{"formula": "0.25 ML O(hcp)/Ru(0001) in the (2×2) phase", "case": "reaction MoCl5 → MoCl4* + Cl* at a full inhibitor layer of (dimethylamino)trimethylsilane (bound by SiMe3(NMe2) → SiC3H9* + C2H6N*; 1.1 per nm²), less one molecule per cell,, 1.76 nm² surface unit cell, gas-phase pressure of 10 Pa", "xc": "transition-state theory on optB88-vdW//r²SCAN+rVV10", "remark": "not checked against measurements; an unconfirmed saddle; other bonds change too; the product can fall back, so it assumes a further step that takes 1 s; with estimated vibrations", "log10 of the site-normalized net reaction rate in s⁻¹ at 250 °C, with competing channels neglected": 2.0, "log10 of the site-normalized net reaction rate in s⁻¹ at 400 °C, with competing channels neglected": 1.7, "log10 of the site-normalized net reaction rate in s⁻¹ at 550 °C, with competing channels neglected": 1.5}
{"formula": "fluorine-terminated TiN(111) with fluorine on every site that the next nitrogen layer would occupy", "case": "reaction F* + MoOCl4 → Cl* + MoOFCl3, 0.93 nm² surface unit cell, gas-phase pressure of 10 Pa", "xc": "transition-state theory on rev-vdW-DF2//r²SCAN+rVV10", "remark": "this method missed its lab check on sticking probabilities; a lower path may exist; a structure isn't fully relaxed; includes a rearrangement of the surface; its electronic state is in doubt; other bonds change too; the path was followed in a higher electronic state; the saddle may be that of another motion; with estimated vibrations", "log10(k/s⁻¹) from the adsorbed state at 250 °C": 8.5}
{"formula": "(110) face of silicon in which every outermost atom carries one hydrogen atom", "case": "reaction Si-H* + Si3H8 → Si-SiH2(SiH3)* + SiH4, 1.25 nm² surface unit cell", "xc": "r²SCAN+rVV10", "remark": "not checked against measurements", "adsorbed-product state energy with respect to the isolated reactants [eV]": -0.40, "overall reaction energy, separated reactants to separated products [eV]": -0.24, "energy cost of desorbing the volatile by-product [eV]": 0.16}
{"formula": "hydroxylated m-ZrO2(-111) at a bridging OH density of 4.5 per nm², functionalised by O-H* + MoO2Br2 → O-MoO2Br* + HBr", "case": "reaction MoO2Br* + H2 → MoHOBr(OH)*, 1.33 nm² surface unit cell", "xc": "r²SCAN+rVV10", "Bader atomic charge of the Mo atom taking part in the reaction, at the transition state [e]": 2.57, "Bader atomic charge of the O atom taking part in the reaction, at the transition state [e]": -1.09}
{"formula": "amorphous Si3N4 with surface densities of 4.3 NH2 and 4.3 NH per nm²", "case": "reaction [C9H21NO3Si]H* + HfCl4 → [C9H21NO3Si]HfCl3* + HCl at a full inhibitor layer of (3-aminopropyl)triethoxysilane (bound by APTES → SiC9H22NO3* + H*; 1.7 per nm²), 1.16 nm² surface unit cell, gas-phase pressure of 10 Pa", "xc": "transition-state theory on HSE06-D3(BJ)//r²SCAN+rVV10", "remark": "not checked against measurements; from a constrained structure, not a true saddle; its edge-sharing tetrahedra may be unusually reactive; one patch of a glass that a learned potential made; the products lie above the transition state; the reference layer relaxed to a lower form; the slab has a lower form; with estimated vibrations", "log10 of the site-normalized net reaction rate in s⁻¹ at 150 °C, with competing channels neglected": -8.5, "log10 of the site-normalized net reaction rate in s⁻¹ at 250 °C, with competing channels neglected": -4.4, "log10 of the site-normalized net reaction rate in s⁻¹ at 350 °C, with competing channels neglected": -1.6}
{"formula": "amorphous MoO3 with an OH density of 4.1 nm⁻², as a model of native Mo oxide", "case": "reaction C4H12NOSi* + H2O → C4H13NOSi + OH* at a full inhibitor layer of bis(dimethylamino)dimethylsilane (bound by SiMe2(NMe2)2 + H* → SiC4H12N* + C2H7N; 2.0 per nm²), 1.46 nm² surface unit cell, gas-phase pressure of 10 Pa", "xc": "transition-state theory on r²SCAN+rVV10", "remark": "this method missed its lab check on layers' densities and losses; from a constrained structure, not a true saddle; one patch of a glass that a learned potential made; with estimated vibrations", "log10 of the attempt frequency for reaction from the adsorbed state in s⁻¹ at 250 °C": 15.3, "log10(k/s⁻¹) from the adsorbed state at 250 °C": -0.1}
{"formula": "bare platinum(111)", "case": "reaction C6H15O3Si* + H2 → Si(nPr)(OMe)3 + H* at a full inhibitor layer of trimethoxy(propyl)silane (bound by Si(nPr)(OMe)3 → SiC6H15O3* + ½ H2; 1.8 per nm²), 1.67 nm² surface unit cell, gas-phase pressure of 10 Pa", "xc": "transition-state theory on r²SCAN+rVV10", "remark": "this method missed its lab check on layers' densities and losses; the loss may only thin the layer; the saddle may be that of another motion", "log10 of the site-normalized net reaction rate in s⁻¹ at 150 °C, with competing channels neglected": 1.4, "log10 of the site-normalized net reaction rate in s⁻¹ at 250 °C, with competing channels neglected": 1.7, "log10 of the site-normalized net reaction rate in s⁻¹ at 350 °C, with competing channels neglected": 2.0, "log10 of the site-normalized net reaction rate in s⁻¹ at 450 °C, with competing channels neglected": 2.2}
{"formula": "bare (001) face of TiSi2 in the C54 structure (Strukturbericht notation)", "case": "reaction C6H9* + H2O → hexyne + OH* at a full inhibitor layer of 3-hexyne (bound by hexyne → C6H9* + H*; 2.6 per nm²), 1.57 nm² surface unit cell", "xc": "RPBE//r²SCAN+rVV10", "remark": "r2SCAN+rVV10 missed its lab check on layers' densities and losses; the slab has a lower form", "surface reaction barrier starting from the adsorbed state [eV]": 0.19, "apparent barrier (transition state vs. separated reactants) [eV]": 0.55, "largest barrier from a minimum on the path itself [eV]": 0.42, "adsorbed-product state energy with respect to the isolated reactants [eV]": -0.54, "overall reaction energy, separated reactants to separated products [eV]": -0.60, "reaction energy from the separated reactants to the separated products, with the surface annealed [eV]": -0.90}